First-principles data

Q: What does r2SCAN+rVV10 give for Hg2Sn3Se8 (space group C2/m)?
A: The enthalpy of formation is -0.35 eV atom⁻¹.

Task: estimate the r2SCAN+rVV10 result for the (110) surface plane of ReO2F3 (space group Cmce) (remark: perhaps lowered by a distortion).
Answer: surface energy σ 0.12 J/m²

Task: estimate the DFT (r2SCAN) result for the (021) surface plane of intermetallic Ca3Cu2Zn3 (space group Cmcm).
Answer: surface energy σ 0.81 J/m²

Q: What does DFT (r2SCAN) give for Pd?
A: The max. atomic moment is 0.44 μ_B, the saturation magnetization is 0.32 T, the magnitude of the spin polarisation of the Fermi-level density of states is 80 % and the energy of the lowest non-ferromagnetic order relative to the ferromagnetic state is 12 meV per magnetic atom.

Q: What does DFT (r2SCAN) give for platinum germanide (Pt3Ge2) (space group Cmcm)?
A: The D_calc is 14.99 g/cm^3, the energy relative to competing phases is 10 meV per atom, the crystal binding energy relative to isolated atoms is 5.40 eV atom⁻¹ and the total DOS at the Fermi energy is 0.36 per eV per atom.

Task: estimate the r2SCANh result for Bi7Ga16NbS32 (space group I4).
Answer: computed bandgap 1.89 eV

Task: estimate the RPBE result for the (10-10) surface plane of indium titanium nitride (InTi3N2) (space group P63/mmc).
Answer: DFT-RPBE adsorption energy E_ads of H -0.376 eV

Task: estimate the DFT (r2SCAN) result for Na4BaGe2Si10B2O30 (space group P-1).
Answer: D_calc 3.31 g/cm^3, energy relative to competing phases -6 meV per atom and crystal binding energy relative to isolated atoms 6.01 eV atom⁻¹

Task: estimate the hybrid DFT (HSE06) result for strontium calcium cadmium oxide (SrCa2CdO4) (space group Cmmm).
Answer: computed bandgap 4.04 eV

Task: estimate the hybrid DFT (HSE06) result for HgAl2S4 (space group Fd-3m).
Answer: computed smallest valence-to-conduction band separation at the same k-point 2.37 eV and computed band gap with SOC 2.34 eV

Q: What does hybrid DFT (HSE06) give for AsTeS2 (space group P1)?
A: The computed smallest valence-to-conduction band separation at the same k-point is 1.79 eV and the computed band gap with SOC is 1.59 eV.

Q: What does r2SCAN+rVV10 give for niobium tungsten selenide (Nb3WSe8) (space group P63/mmc)?
A: The mean atomic volume is 21.6 Å³/atom.

Task: estimate the the study of doping limits (r2SCAN, against HSE06's band edges) result for Cu3VTe3Se (space group R3m).
Answer: n-type doping limit below the conduction band minimum -0.107 eV and p-type dopability limit above the valence band edge -0.38 eV

Q: What does DFT (r2SCAN) give for L21 Rh2CuSn?
A: The shear modulus is 72 GPa and the Young's modulus E is 194 GPa.

Task: estimate the r2SCAN+rVV10 result for Sc4As3S (space group Cmmm).
Answer: D_calc 4.62 g/cm^3, energy relative to competing phases 3 meV per atom, crystal binding energy relative to isolated atoms 5.41 eV atom⁻¹ and total DOS at the Fermi energy 0.23 per eV per atom

Q: What does DFT (r2SCAN) give for a neutral copper monovacancy (V_Cu) in copper mercury indium sulfide (Cu2HgIn2S5) (space group Cm)?
A: The change in net magnetic moment per vacancy is 0.00 μ_B.

Q: What does RPBE give for Li4Pr3Sn4 (space group Immm) (remark: −0.37 eV on another face)?
A: The DFT-RPBE adsorption energy E_ads of N is -0.04 eV.

Task: estimate the DFT (r2SCAN) result for TeSO5 (space group P-1).
Answer: enthalpy of formation -1.21 eV atom⁻¹

Task: estimate the DFT (r2SCAN) result for Cu2ZnGeTe4 (space group I-42m).
Answer: mean atomic volume 27.2 Å³/atom

Task: estimate the hybrid DFT (HSE06) result for yttrium silver sulfide (YAgS2) (space group R3m).
Answer: computed bandgap 2.72 eV

Q: What does r2SCAN+rVV10 give for lead mercury iodide (PbHg2I6) (space group C2/m)?
A: The enthalpy of formation is -0.44 eV atom⁻¹.

Q: What does r2SCAN+rVV10 give for lanthanum iridium oxide (La6Ir2O) (space group P21/c)?
A: The D_calc is 8.37 g/cm^3, the energy relative to competing phases is 29 meV per atom, the crystal binding energy relative to isolated atoms is 5.94 eV atom⁻¹ and the total DOS at the Fermi energy is 0.73 per eV per atom.

Q: What does r2SCAN+rVV10 give for tungsten molybdenum oxide (WMo2O8) (space group Cmmm)?
A: The bulk elastic modulus is 237 GPa.

Task: estimate the DFT (r2SCAN) result for Na2Sn(SeO4)2 (space group R-3m).
Answer: mean atomic volume 13.4 Å³/atom

Task: estimate the DFT (r2SCAN) result for NiAs-type PtSn (space group P63/mmc).
Answer: bulk elastic modulus 146 GPa

Q: What does DFT (r2SCAN) give for aluminum telluride (Al2Te3) (space group Cc)?
A: The shear modulus is 18 GPa and the Young's modulus E is 45 GPa.

Task: estimate the DFT (r2SCAN) result for calcium iridium phosphide (Ca5Ir19P12) (space group P-62m).
Answer: enthalpy of formation -0.80 eV atom⁻¹

Q: What does DFT (r2SCAN) give for NaNb2O4(AsO4) (space group P21/c)?
A: The computed smallest valence-to-conduction band separation at the same k-point is 3.40 eV.

Task: estimate the r2SCAN+rVV10 result for cadmium zinc technetium telluride (Cd8Zn3TcTe12) (space group P1).
Answer: D_calc 5.76 g/cm^3, energy relative to competing phases 96 meV per atom and crystal binding energy relative to isolated atoms 2.58 eV atom⁻¹

Task: estimate the r2SCAN+rVV10 result for Cu2ZnSiSeS3 (space group Pc).
Answer: net magnetization 0.00 μB/atom

Task: estimate the DFT (r2SCAN) result for Ca2Pd4As3 (space group I-4m2).
Answer: bulk elastic modulus 98 GPa

Q: What does G0W0@r2SCAN give for calcium gallium sulfide (CaGa2S4) (space group Cccm)?
A: The computed E_g^QP (G₀W₀) is 4.37 eV.
When CaGa2S4 (orthorhombic, Fddd) is measured, the band gap is 4.2 eV.